First-principles data

Task: estimate the DFT (PBEsol) result for Hf₆C₂N₃ (P-31m).
Answer: magnetic moment 0.00 Bohr magnetons per atom

Task: estimate the r²SCANh result for Mg18Zn8TiO27 (R-3m) (remark: the magnetic order is undecided).
Answer: magnetic moment 0.04 Bohr magnetons per atom

Q: What does r²SCAN+U give for BaNiF₄ (barium nickel tetrafluoride) (Cmc2₁)?
A: The magnetic moment is 0.00 Bohr magnetons per atom.

Q: What does HSE06+D3 give for TlAsSe₃ (P2₁)?
A: The magnetic moment is 0.00 Bohr magnetons per atom.

Task: estimate the r2SCAN meta-GGA result for Mn₂FeZnN (P4/mmm).
Answer: magnetic moment 0.00 Bohr magnetons per atom

Q: What does r²SCAN+rVV10 give for Y₃Sn₆N₁₁ (P4bm)?
A: The magnetic moment is 0.00 Bohr magnetons per atom.

Task: estimate the r²SCAN+rVV10 result for chalcostibite copper antimony disulphide.
Answer: magnetic moment 0.00 Bohr magnetons per atom

Q: What does r2SCAN meta-GGA give for Y₃Sb (P4₂/n) (remark: the magnetic order is undecided)?
A: The magnetic moment is 0.00 Bohr magnetons per atom.

Task: estimate the r²SCAN+rVV10 result for Ag3CdF6 (P21/c).
Answer: magnetic moment 0.00 Bohr magnetons per atom

Q: What does r²SCAN+rVV10 give for BaSb₂Se₄ (P2₁/c)?
A: The magnetic moment is 0.00 Bohr magnetons per atom.

Q: What does r2SCAN meta-GGA give for Ga₂GeSe (I-42d)?
A: The magnetic moment is 0.00 Bohr magnetons per atom.

Q: What does r²SCANh give for Sc₇Al₂₄SbN₃₂ (Cmm2) (remark: the magnetic order is undecided)?
A: The magnetic moment is 0.03 Bohr magnetons per atom.